B3LYP-D4/C-PCM run on the first transition state in the aqueous cleavage of the Si-O bond of Si(OH)3-OGa(OH)2(H2O) (a cluster model of a silicate of Ga) by H3PO4, 3 further explicit waters, etchant at 1 mol/L, associative path; at this point: Si-O forms and 2 H transfers finished: distance between the central Si and the leaving O = 1.687 angstrom, abs(ν_imag) = 483 cm-1, bond-forming Si–O distance = 1.867 angstrom, angle of the bond being formed to the leaving-group bond = 91 degrees
B3LYP-D4/C-PCM run on Si(OCH₃)₂(CH₂CH₂CH₃)-OCH₃(aq), dash indicates the target bond, before onset of attack finished: distance between the central Si and the leaving O = 1.646 angstrom
B3LYP-D4/C-PCM run on the fourth transition state in the aqueous cleavage of the Si-O bond of SiF3-OSi(CH3)3 (a cluster model of a silylated oxide or low-k film) by F⁻, 3 further explicit waters, etchant at 1 mol/L, associative path; at this point: Si-O breaks finished: distance between the central Si and the leaving O = 2.906 angstrom, abs(ν_imag) = 56 cm-1
B3LYP-D4/C-PCM run on intermediate in the aqueous cleavage of the Si-O bond of Si(OH)-O at a bridgehead of the cage Si(OSiH2O)3SiH (a cluster model of SiO2) by F⁻, 3 further explicit waters, etchant at 1 mol/L, associative path; at this point: adduct finished: distance between the central Si and the leaving O = 1.777 angstrom, length of the new Si-F bond = 1.725 angstrom, ∠(new bond, bond to LG) = 177 degrees
B3LYP-D4/C-PCM run on second transition state in the aqueous cleavage of the Si-O bond of C8H24O4Si4 (SMILES C[Si]1(C)O[Si](C)(C)O[Si:1](C)(C)[O:2][Si](C)(C)O1, between its mapped atoms) by acid hydrolysis with H3O⁺, 3 further explicit waters, etchant at 1 mol/L, associative path; at this point: Si-O breaks and H transfer finished: distance between the central Si and the leaving O = 2.208 angstrom, abs(ν_imag) = 65 cm-1
B3LYP-D4/C-PCM run on the first intermediate in the aqueous cleavage of the Si-O bond of Si(OSiH3)2F-OSiH3 (a cluster model of SiO2) by water (helped by NH3), 3 further explicit waters, etchant at 1 mol/L, associative path; at this point: adduct finished: distance between the central Si and the leaving O = 1.765 angstrom
B3LYP-D4/C-PCM run on the first transition state in the aqueous cleavage of the Si-O bond of SiF3-OSi(OH)3 (a cluster model of SiO2) by HF, 3 further explicit waters, etchant at 1 mol/L, associative path; at this point: Si-F forms and H transfer finished: distance between the central Si and the leaving O = 1.591 angstrom, abs(ν_imag) = 213 cm-1, bond-forming Si–F distance = 2.305 angstrom, angle of the bond being formed to the leaving-group bond = 82 degrees
B3LYP-D4/C-PCM run on intermediate in the aqueous cleavage of the Si-O bond of SiF2-O in the ring SiF2O(SiH2O)4 (a cluster model of SiO2) by OH⁻, 3 further explicit waters, etchant at 1 mol/L, associative path; at this point: adduct finished: distance between the central Si and the leaving O = 1.663 angstrom
B3LYP-D4/C-PCM run on the third transition state in the aqueous cleavage of the Si-O bond of Si(OSiH3)(OH)2-OSiH3 (a cluster model of SiO2) by HF with H3O⁺, 3 further explicit waters, etchant at 1 mol/L, its parts already together, associative path; at this point: H transfer finished: distance between the central Si and the leaving O = 1.824 angstrom, abs(ν_imag) = 433 cm-1
B3LYP-D4/C-PCM run on the first transition state in the aqueous cleavage of the Si-O bond of Si(OSiH3)F2-OSiH3 (a cluster model of SiO2) by H3PO4 with H3O⁺, 3 further explicit waters, etchant at 1 mol/L, its parts already together, associative path; at this point: Si-O forms finished: distance between the central Si and the leaving O = 1.616 angstrom, abs(ν_imag) = 120 cm-1, bond-forming Si–O distance = 2.245 angstrom, angle of the bond being formed to the leaving-group bond = 82 degrees
B3LYP-D4/C-PCM run on third transition state in the aqueous cleavage of the Si-O bond of Si(OH)3-OSiH3 (a cluster model of SiO2) by water (helped by HF), 3 further explicit waters, etchant at 1 mol/L, associative path; at this point: H transfer finished: distance between the central Si and the leaving O = 1.874 angstrom, abs(ν_imag) = 575 cm-1
B3LYP-D4/C-PCM run on TS1 structure on the aqueous-phase pathway for Si–O scission of SiF₃-OSiH₃ (a molecular model of SiO₂) by the HF₂⁻ anion, 3 further explicit waters, etchant at 1 mol/L, associative path; at this point: Si-F forms and H transfer finished: distance between the central Si and the leaving O = 1.595 angstrom, abs(ν_imag) = 122 cm-1, bond-forming Si–F distance = 2.346 angstrom, angle of the bond being formed to the leaving-group bond = 81 degrees